DFT results

* Ga3Mg3N5 (P2/m): r2SCAN clamped-ion permittivity ε∞ computed with the r2SCAN functional 5.23
* TiPb2O4 (P42/mbc): r2SCAN clamped-ion permittivity ε∞ computed with the r2SCAN functional 5.80
* ZnBeSi2N4 (I-4): r2SCAN clamped-ion permittivity ε∞ computed with the r2SCAN functional 4.61
* SnRb2Cl2F2 (Pnma): r2SCAN clamped-ion permittivity ε∞ computed with the r2SCAN functional 2.64
* AlCuTeSe (P2221): r2SCAN clamped-ion permittivity ε∞ computed with the r2SCAN functional 7.78
* Na2SnGeI3Br3 (R3): r2SCAN clamped-ion permittivity ε∞ computed with the r2SCAN functional 4.57
* MoWTiO8 (P21): r2SCAN clamped-ion permittivity ε∞ computed with the r2SCAN functional 5.99
* Ba2MoO5 (P212121): r2SCAN clamped-ion permittivity ε∞ computed with the r2SCAN functional 4.31
* TaAgCs2Te4 (C2): r2SCAN clamped-ion permittivity ε∞ computed with the r2SCAN functional 5.24
* Ti2ScNaO6 (P21/m): r2SCAN clamped-ion permittivity ε∞ computed with the r2SCAN functional 3.78
* Cu3KS2 (R-3m): r2SCAN clamped-ion permittivity ε∞ computed with the r2SCAN functional 5.46
* V3InO9 (C2/m): r2SCAN clamped-ion permittivity ε∞ computed with the r2SCAN functional 5.41
* Cs2CdTiO4 (I-4): r2SCAN clamped-ion permittivity ε∞ computed with the r2SCAN functional 3.39
* Ta2SrSi4O14 (Pc): r2SCAN clamped-ion permittivity ε∞ computed with the r2SCAN functional 3.03
* MgBeSiO4 (Pnma): r2SCAN clamped-ion permittivity ε∞ computed with the r2SCAN functional 2.72
* Mg2ZnO3 (Immm): r2SCAN clamped-ion permittivity ε∞ computed with the r2SCAN functional 3.51
* ZnBe4Te5 (I-4): r2SCAN clamped-ion permittivity ε∞ computed with the r2SCAN functional 7.08
* copper antimony disulfide (CuSbS2) (C2/c): r2SCAN clamped-ion permittivity ε∞ computed with the r2SCAN functional 11.91
* wurtzite zinc sulfide (P63mc): r2SCAN clamped-ion permittivity ε∞ computed with the r2SCAN functional 5.38 [measured: ZnS (phase not stated): electronic permittivity = 5.2]
* Mg2BaSb2 (P-3m1): r2SCAN clamped-ion permittivity ε∞ computed with the r2SCAN functional 8.76
* LuErH2O2 (P-4m2): r2SCAN clamped-ion permittivity ε∞ computed with the r2SCAN functional 4.50
* Al2BeSe4 (Pnma): r2SCAN clamped-ion permittivity ε∞ computed with the r2SCAN functional 7.11
* Sn4ZnTe5 (P3m1): r2SCAN clamped-ion permittivity ε∞ computed with the r2SCAN functional 23.45
* Ga2Sc2Sr3BaO10 (P1): r2SCAN clamped-ion permittivity ε∞ computed with the r2SCAN functional 3.73